lanthanum zirconium tantalum oxide LaZrTaO6 (space group Pna2_1, orthorhombic) / DFT-r2SCAN / shear modulus: 81 GPa / Young's modulus E: 209 GPa